{"formula": "HF-assisted Si-O hydrolysis step in aqueous etching of SiO2 (modeled by the Si(OSiH3)F2-OSiH3 cluster)", "case": "3 further explicit waters, etchant at 1 mol/L, associative path", "xc": "ωB97M-V/SMD//B3LYP-D4", "remark": "this method missed its lab check", "relative Gibbs energy of intermediate 4 (adduct, 25 °C, separated reactants taken as zero) [kJ mol⁻¹]": 55.0, "Gibbs free energy of the fourth transition state (Si-O bond cleavage) relative to the separated reactants at 25 °C [kJ mol⁻¹]": 58.4, "G(product complex) − G(separated reactants) at 25 °C [kJ mol⁻¹]": 39.2}
{"formula": "wurtzite Al0.67Sc0.33N doped with 4.17% In on the cation sites", "case": "stress-free, one quasi-random Al30Sc16In2N48 cell", "xc": "r2SCAN+rVV10", "cell volume normalized per cation site [Å³]": 23.40, "lattice constant ratio (c/a)": 1.534, "mean internal coordinate u": 0.3944}
{"formula": "zinc-blende Si0.5Ge0.5", "case": "Si-site Se, an ordered alloy, net spin 1 μB at charge +1 and 0 μB at charge 0", "xc": "HSE06", "remark": "such barriers missed their lab check, and real ones can be far lower", "Marcus electron-capture barrier, q = +1 [eV]": 0.75}
{"formula": "Cl-loss channel forming SbO2⁻ in DEA to gaseous SbO2Cl", "xc": "B2GP-PLYP-D3(BJ)//ωB97X-D3(BJ)", "remark": "not checked against measurements", "thermochemical onset at 0 K [eV]": -1.04}
{"formula": "atomic Al adsorbed on Al/Sc-terminated Al3Sc(111) precovered with 13.8 Al per nm²", "case": "1.16 nm² cell", "xc": "optB88-vdW//rev-vdW-DF2", "remark": "the same calculation in rev-vdW-DF2 missed its lab check on clean surfaces", "E_f vs. bulk Al [eV]": 0.21, "weakening of adsorption relative to the clean surface (positive if weaker) [eV]": 0.23}
{"formula": "dimerized Si(100) (2×1) with a monolayer of H, one on each dimer atom", "case": "surface Si atom (bonded to 3 Si, and to Si of the adsorbate; level with the adsorbate-free surface's top heavy atom) beside the adsorbed product of the step Si-H* + Si2Cl6 → Si-Si(SiCl3)Cl2* + HCl (SiCl3 = trichlorosilyl), coverage 0.85 per nm²", "xc": "r2SCAN on r2SCAN+rVV10 geometries", "remark": "the product may have lower forms", "Bader charge on Si in the ground state [e]": 0.10, "net Bader charge of the core-ionized silicon atom, core-hole charge included [e]": -1.45}
{"formula": "an adlayer of cod on Si-terminated IrSi(011) (axes b < a < c)", "case": "1.57 nm² cell, cod: 1,5-cyclooctadiene", "xc": "r2SCAN+rVV10//rev-vdW-DF2", "remark": "not checked against measurements; a forced packing, past saturation", "mean energy of adsorption per adsorbed species at 4.4 nm⁻² (more negative = stronger binding, zero = unbound) [eV]": -0.33}
{"formula": "the reaction CH3C(C)CH2* → CH3CC* + CH2* on Al-terminated Al3Ta(110)", "xc": "harmonic transition-state theory on rev-vdW-DF2", "remark": "this method missed its lab check on barriers", "base-10 logarithm of the forward reaction rate constant in s⁻¹ at 200 °C": 1.0, "base-10 logarithm of the forward reaction rate constant in s⁻¹ at 300 °C": 3.3, "base-10 logarithm of the forward reaction rate constant in s⁻¹ at 400 °C": 4.8, "log10(k_rev/s⁻¹) at 300 °C, per site at unit coverages": 6.2}
{"formula": "low-density amorphous structure of InGaZnO4 at 5.53 grams per cubic centimetre", "case": "O atom (bonded to 1 In, 1 Ga and 1 Zn; 3.78 Å from the defect) at interstitial H (charge -1; as a hydroxyl; nearest metals Ga at 2.3 Å, Ga at 2.4 Å, Ga at 3.0 Å, Ga at 3.0 Å and Ga at 3.1 Å)", "xc": "HSE06 on r2SCAN geometries", "remark": "such values missed their lab check; a learned potential made the glass; metals trap two of the electrons, and in HSE06 such forms are almost never as stable as charge +1; includes a lasting rearrangement of the glass", "¹⁷O quadrupole coupling constant (C_Q) [MHz]": 5.64}
{"formula": "monoclinic hafnium(IV) oxide", "case": "Hf-site P, charge -1, P relaxed off the site, no free-carrier scattering, averaged over directions", "xc": "HSE06 (partly with r2SCAN force constants) + T-matrix and Boltzmann transport", "remark": "the same calculation in r2SCAN missed its lab check on dopants that give free carriers; the defect's scattering is probably a little low; the host's anharmonic force constants fit less well than usual", "defect concentration for a 10% reduction in lattice thermal conductivity at 300 K [cm⁻³]": 5.4e+19, "defect concentration for a 50% reduction in lattice thermal conductivity at 300 K [cm⁻³]": 8.2e+20}
{"formula": "α-SiO2(0001) (quartz) bearing 9.7 geminal Si-OH groups per nm²", "case": "ordered monolayer of the aminosilane C15H35NOSi (O-H* + R-SiMe2(NMe2) → O-SiMe2R* + HNMe2, R = 11-hydroxyundecyl), 2.44 molecules per nm², 2 per cell", "xc": "rev-vdW-DF2", "number of gauche defects in the chains [per cell]": 1, "mean molecule–substrate bond count [per molecule]": 1, "mean d(Si_mol–O_surf) [Å]": 1.70}
{"formula": "SiC (polytype 3C, space group F-43m, dopant B, C-site dopant occupancy 3.7%, concentration 1.8×10²¹ cm⁻³)", "case": "periodic array of neutral dopants, at the undoped r2SCAN lattice, no spin-orbit coupling", "xc": "HSE06 on r2SCAN geometries", "remark": "not checked against measurements; its carriers are neither clearly free nor bound", "magnetic moment per dopant atom [μ_B]": 1, "B local moment [μ_B]": 0.19, "magnetic moment on the ligands of B [μ_B]": 0.12}